| Formula | Case | Functional | Remark | Result |
|---|---|---|---|---|
| bare Mo(110) surface | reaction [O]* + Mo(CO)6 → [O]Mo(CO)5* + CO at a full inhibitor layer of pivalic acid (bound by tBuCOOH → C5H9O* + O* + ½ H2; 2.6 per nm²), at a gas pressure of 10 Pa, in a 1.54 nm² simulation cell | transition-state theory on optB88-vdW//r2SCAN+rVV10 | not checked against measurements; no saddle was found; the product can fall back, so it assumes a further step that takes 1 s; the products lie above the transition state; with estimated vibrations | log10 of the net rate per site in s⁻¹, ignoring competing reactions (150 °C) -22.2; log10 of the net rate per site in s⁻¹, ignoring competing reactions (250 °C) -17.5; log10 of the net rate per site in s⁻¹, ignoring competing reactions (350 °C) -14.3 |
| wurtzite CoO(0001) with 5.7 bridging OH per nm² (a model of cobalt's native oxide) | reaction O-H* + HfCl4 → O-HfCl3* + HCl at a full inhibitor layer of aniline (bound by aniline + OH* → C6H6N* + H2O; 3.6 per nm²), 1.40 nm² cell, gas at 10 Pa | transition-state theory on optB88-vdW//r2SCAN+rVV10 | not checked against measurements; a higher saddle may lie on the way; from a constrained structure, not a true saddle; the rate leaves out the wait in a deeper state, so may be far too fast; this method nearly closes the oxide's gap; with estimated vibrations | log10 of the net rate per site in s⁻¹, ignoring competing reactions (150 °C) 0.6; log10 of the net rate per site in s⁻¹, ignoring competing reactions (250 °C) 3.0; log10 of the net rate per site in s⁻¹, ignoring competing reactions (350 °C) 4.0 |
| bare Ru(0001) | reaction RuO4 → RuO3* + O* at a full inhibitor layer of butyl(dimethylamino)dimethylsilane (bound by SiMe2(nBu)(NMe2) → SiC8H20N* + ½ H2; 1.9 per nm²), less one molecule per cell,, 1.57 nm² cell, gas at 10 Pa | transition-state theory on rev-vdW-DF2//r2SCAN+rVV10 | not checked against measurements; an unconfirmed saddle; its electronic state is in doubt; with estimated vibrations | log10 of the net rate per site in s⁻¹, ignoring competing reactions (150 °C) 4.3; log10 of the net rate per site in s⁻¹, ignoring competing reactions (250 °C) 4.3; log10 of the net rate per site in s⁻¹, ignoring competing reactions (350 °C) 4.2 |
| a-Si3N4 with 4.3 NH2/nm² and 4.3 NH/nm² | reaction N-H* + ZrCp(NMe2)3 → N-Zr(C5H5)(NMe2)2* + HNMe2 (ZrCp(NMe2)3 = (cyclopentadienyl)tris(dimethylamido)zirconium), at a gas pressure of 10 Pa, in a 1.16 nm² simulation cell | transition-state theory on r2SCAN+rVV10 | this method missed its lab check on sticking probabilities; its edge-sharing tetrahedra may be unusually reactive; one patch of a glass that a learned potential made; the slab has a lower form | log10 of the net rate per site in s⁻¹, ignoring competing reactions (150 °C) 2.8; log10 of the net rate per site in s⁻¹, ignoring competing reactions (250 °C) 1.5; log10 of the net rate per site in s⁻¹, ignoring competing reactions (350 °C) 0.6; log10 of the net rate per site in s⁻¹, ignoring competing reactions (450 °C) -0.1 |
| amorphous HfO2 with 6.7 OH per nm² | reaction C2H5S* + H* → EtSH at a full inhibitor layer of ethanethiol (bound by EtSH + OH* → C2H5S* + H2O; 3.3 per nm²), 1.19 nm² cell | transition-state theory on r2SCAN+rVV10 | this method missed its lab check on layers' densities and losses; one patch of a glass that a learned potential made; the reference surface relaxed to a lower form | log10 of the net rate per site in s⁻¹, ignoring competing reactions (150 °C) -8.4; log10 of the net rate per site in s⁻¹, ignoring competing reactions (250 °C) -3.4; log10 of the net rate per site in s⁻¹, ignoring competing reactions (350 °C) 0.0; log10 of the net rate per site in s⁻¹, ignoring competing reactions (450 °C) 2.4 |
| amorphous SiO2 with 4.1 OH per nm² | reaction [C6H4N3]* + HfCl4 → Cl* + [C6H4N3]HfCl3 at a full inhibitor layer of benzotriazole (bound by benzotriazole + OH* → C6H4N3* + H2O; 2.1 per nm²), less one molecule per cell,, 1.45 nm² cell, gas at 10 Pa | transition-state theory on HSE06-D3(BJ)//r2SCAN+rVV10 | not checked against measurements; an unconfirmed saddle; one patch of a glass that a learned potential made; the reference layer relaxed to a lower form; the slab has a lower form; with estimated vibrations | log10 of the net rate per site in s⁻¹, ignoring competing reactions (150 °C) -7.2; log10 of the net rate per site in s⁻¹, ignoring competing reactions (250 °C) -3.0; log10 of the net rate per site in s⁻¹, ignoring competing reactions (350 °C) -2.0 |
| amorphous Ta2O5 film surface with an areal OH density of 4.7/nm² | reaction O-H* + HfCl4 → O-HfCl3* + HCl at a full inhibitor layer of acetic acid (bound by AcOH + OH* → C2H3O2* + H2O; 3.9 per nm²), less one molecule per cell,, at a gas pressure of 10 Pa, in a 1.27 nm² simulation cell | transition-state theory on HSE06-D3(BJ)//r2SCAN+rVV10 | not checked against measurements; one patch of a glass that a learned potential made; other bonds change too; the slab has a lower form; with estimated vibrations | log10 of the net rate per site in s⁻¹, ignoring competing reactions (150 °C) 4.2; log10 of the net rate per site in s⁻¹, ignoring competing reactions (250 °C) 4.1; log10 of the net rate per site in s⁻¹, ignoring competing reactions (350 °C) 4.1 |
| amorphous Al2O3 bearing 7.2 fluorine atoms per square nanometer | reaction F* + MoOCl4 → MoOFCl4* (bound by one of its O in the place of that F), at a gas pressure of 10 Pa, in a 1.11 nm² simulation cell | transition-state theory on ωB97M-V//r2SCAN+rVV10 | r2SCAN+rVV10 missed its lab check on sticking probabilities; includes a rearrangement of the surface; one patch of a glass that a learned potential made; the product can fall back, so it assumes a further step that takes 1 s; the slab has a lower form; with estimated vibrations | log10 of the net rate per site in s⁻¹, ignoring competing reactions (150 °C) -11.5; log10 of the net rate per site in s⁻¹, ignoring competing reactions (250 °C) -11.0; log10 of the net rate per site in s⁻¹, ignoring competing reactions (350 °C) -11.5; log10 of the net rate per site in s⁻¹, ignoring competing reactions (450 °C) -12.0 |
| bare W(110) surface | reaction [C2H5S]* + HfCp(NMe2)3 → NMe2* + [C2H5S]Hf(C5H5)(NMe2)2 (HfCp(NMe2)3 = (cyclopentadienyl)tris(dimethylamido)hafnium) at a full inhibitor layer of ethanethiol (bound by EtSH → C2H5S* + ½ H2; 6.1 per nm²), at a gas pressure of 10 Pa, in a 1.48 nm² simulation cell | transition-state theory on rev-vdW-DF2//r2SCAN+rVV10 | not checked against measurements; from a constrained structure, not a true saddle; the final products' energy is unknown; with estimated vibrations | log10 of the net rate per site in s⁻¹, ignoring competing reactions (150 °C) -79.4; log10 of the net rate per site in s⁻¹, ignoring competing reactions (250 °C) -65.6; log10 of the net rate per site in s⁻¹, ignoring competing reactions (350 °C) -56.2 |
| amorphous TiO2 film surface with an areal OH density of 4.1/nm² | reaction O-H* + MoO2Br2 → O-MoOBr2(OH)*, at a gas pressure of 10 Pa, in a 1.46 nm² simulation cell | transition-state theory on ωB97M-V//r2SCAN+rVV10 | r2SCAN+rVV10 missed its lab check on sticking probabilities; a higher saddle may lie on the way; an unconfirmed saddle; from a constrained structure, not a true saddle; one patch of a glass that a learned potential made; the product can fall back, so it assumes a further step that takes 1 s; with estimated vibrations | log10 of the net rate per site in s⁻¹, ignoring competing reactions (150 °C) -1.2; log10 of the net rate per site in s⁻¹, ignoring competing reactions (250 °C) -3.1; log10 of the net rate per site in s⁻¹, ignoring competing reactions (350 °C) -4.9; log10 of the net rate per site in s⁻¹, ignoring competing reactions (450 °C) -6.2 |
| TiN (100), bare | reaction [C5H9O2]* + Ru(tmm)(CO)3 → [C5H9O2]Ru(tmm)(CO)2* + CO (Ru(tmm)(CO)3 = tricarbonyl(trimethylenemethane)ruthenium) at a full inhibitor layer of pivalic acid (bound by tBuCOOH → C5H9O2* + ½ H2; 3.9 per nm²), at a gas pressure of 10 Pa, in a 1.78 nm² simulation cell | transition-state theory on optB88-vdW//r2SCAN+rVV10 | not checked against measurements; from a constrained structure, not a true saddle; its electronic state is in doubt; the final products' energy is unknown; the reference layer relaxed to a lower form; with estimated vibrations | log10 of the net rate per site in s⁻¹, ignoring competing reactions (150 °C) -104.7; log10 of the net rate per site in s⁻¹, ignoring competing reactions (250 °C) -85.1; log10 of the net rate per site in s⁻¹, ignoring competing reactions (350 °C) -71.8 |
| bare Cu(111) surface | reaction C2H5O* + H2O → EtOH + OH* at a full inhibitor layer of ethanol (bound by EtOH → C2H5O* + ½ H2; 4.7 per nm²), at a gas pressure of 10 Pa, in a 1.48 nm² simulation cell | transition-state theory on r2SCAN+rVV10 | this method missed its lab check on layers' densities and losses; includes a rearrangement of the surface | log10 of the net rate per site in s⁻¹, ignoring competing reactions (150 °C) 0.3; log10 of the net rate per site in s⁻¹, ignoring competing reactions (250 °C) 1.4; log10 of the net rate per site in s⁻¹, ignoring competing reactions (350 °C) 1.9; log10 of the net rate per site in s⁻¹, ignoring competing reactions (450 °C) 2.2 |
| clean C54-TiSi2(001) surface | reaction HfCl4 → HfCl3* + Cl* at a full inhibitor layer of aniline (bound by aniline → C6H6N* + H*; 4.5 per nm²), less one molecule per cell,, at a gas pressure of 10 Pa, in a 1.57 nm² simulation cell | transition-state theory on r2SCAN+rVV10 | not checked against measurements; from a constrained structure, not a true saddle; the inhibitors move aside, over an unknown barrier; the product can fall back, so it assumes a further step that takes 1 s; the slab has a lower form; the top may be a constrained point on the way into the layer; with estimated vibrations | log10 of the net rate per site in s⁻¹, ignoring competing reactions (150 °C) -7.0; log10 of the net rate per site in s⁻¹, ignoring competing reactions (250 °C) -8.3; log10 of the net rate per site in s⁻¹, ignoring competing reactions (350 °C) -9.1 |
| amorphous MoO3, OH coverage 4.1 nm⁻² (native MoOx model) | reaction O-H* + Ru(tmm)(CO)3 → O-Ru(CO)3(tmm·H)* (Ru(tmm)(CO)3 = tricarbonyl(trimethylenemethane)ruthenium), at a gas pressure of 10 Pa, in a 1.46 nm² simulation cell | transition-state theory on r2SCAN+rVV10 | this method missed its lab check on sticking probabilities; one patch of a glass that a learned potential made; the product can fall back, so it assumes a further step that takes 1 s | log10 of the net rate per site in s⁻¹, ignoring competing reactions (150 °C) -1.0; log10 of the net rate per site in s⁻¹, ignoring competing reactions (250 °C) -1.6; log10 of the net rate per site in s⁻¹, ignoring competing reactions (350 °C) -3.5; log10 of the net rate per site in s⁻¹, ignoring competing reactions (450 °C) -4.8 |
| m-ZrO2(-111) hydroxylated with 4.5 bridging OH nm⁻² | reaction O-H* + Ru(tmm)(CO)3 → O-Ru(CO)3(tmm·H)* (Ru(tmm)(CO)3 = tricarbonyl(trimethylenemethane)ruthenium) at a full inhibitor layer of trimethoxy(propyl)silane (bound by Si(nPr)(OMe)3 + H* → SiC5H13O2* + CH4O; 2.3 per nm²), less one molecule per cell,, at a gas pressure of 10 Pa, in a 1.33 nm² simulation cell | transition-state theory on r2SCAN+rVV10 | not checked against measurements; from a constrained structure, not a true saddle; the product can fall back, so it assumes a further step that takes 1 s; the true top may be higher; with estimated vibrations | log10 of the net rate per site in s⁻¹, ignoring competing reactions (150 °C) -10.1; log10 of the net rate per site in s⁻¹, ignoring competing reactions (250 °C) -10.5; log10 of the net rate per site in s⁻¹, ignoring competing reactions (350 °C) -11.0 |
| Si(110) slab with one H adsorbed on each Si atom of the top layer | reaction Si-H* + SiHCl3 → Si-SiHCl2* + HCl, at a gas pressure of 10 Pa, in a 1.25 nm² simulation cell | transition-state theory on ωB97M-V//r2SCAN+rVV10 | r2SCAN+rVV10 missed its lab check on sticking probabilities; with estimated vibrations | log10 of the net rate per site in s⁻¹, ignoring competing reactions (150 °C) -30.3; log10 of the net rate per site in s⁻¹, ignoring competing reactions (250 °C) -24.5; log10 of the net rate per site in s⁻¹, ignoring competing reactions (350 °C) -20.5; log10 of the net rate per site in s⁻¹, ignoring competing reactions (450 °C) -17.7 |
| amorphous WO3 with 4.1 × 10¹⁴ OH/cm² (model of W native oxide) | reaction C2H5O* → C2H4 + O* + H* at a full inhibitor layer of ethanol (bound by EtOH + OH* → C2H5O* + H2O; 3.4 per nm²), surface cell area 1.46 nm² | transition-state theory on r2SCAN+rVV10 | this method missed its lab check on layers' densities and losses; a lower path may exist; may be too low, as electrons probably enter the slab's coarsely sampled conduction band; one patch of a glass that a learned potential made; the loss may only thin the layer; with estimated vibrations | log10 of the net rate per site in s⁻¹, ignoring competing reactions (150 °C) -6.3; log10 of the net rate per site in s⁻¹, ignoring competing reactions (250 °C) -2.6; log10 of the net rate per site in s⁻¹, ignoring competing reactions (350 °C) 0.0; log10 of the net rate per site in s⁻¹, ignoring competing reactions (450 °C) 1.8 |
| Si0.5Ge0.5(100)-(2×1), with one H on each dimer atom | reaction Ge-H* + SiMe3(NMe2) → Ge-SiMe3* + HNMe2 (SiMe3(NMe2) = (dimethylamino)trimethylsilane), 1.22 nm² cell, gas at 10 Pa | transition-state theory on r2SCAN+rVV10 | this method missed its lab check on sticking probabilities; one random arrangement of the alloy | log10 of the net rate per site in s⁻¹, ignoring competing reactions (150 °C) -9.7; log10 of the net rate per site in s⁻¹, ignoring competing reactions (250 °C) -8.2; log10 of the net rate per site in s⁻¹, ignoring competing reactions (350 °C) -7.2; log10 of the net rate per site in s⁻¹, ignoring competing reactions (450 °C) -6.4 |
| wurtzite ZnO(0001) surface hydroxylated with 5.6 OH/nm² at bridging sites | reaction MoO2Cl2 → MoO2Cl* + Cl*, at a gas pressure of 10 Pa, in a 1.08 nm² simulation cell | transition-state theory on ωB97M-V//r2SCAN+rVV10 | r2SCAN+rVV10 missed its lab check on sticking probabilities; a higher saddle may lie on the way; a lower path may exist; includes a rearrangement of the surface; other bonds change too; the polar slab has an unscreened field; the product can fall back, so it assumes a further step that takes 1 s | log10 of the net rate per site in s⁻¹, ignoring competing reactions (150 °C) 0.2; log10 of the net rate per site in s⁻¹, ignoring competing reactions (250 °C) 0.2; log10 of the net rate per site in s⁻¹, ignoring competing reactions (350 °C) 0.2; log10 of the net rate per site in s⁻¹, ignoring competing reactions (450 °C) 0.3 |